Calculated properties

* orthorhombic LaSbO4 (Cmc21, orthorhombic): HSE atomic volume 13.6 A^3/atom
* tetragonal VW (P4/nmm, tetragonal): r²SCAN enthalpy of formation -0.06 eV atom⁻¹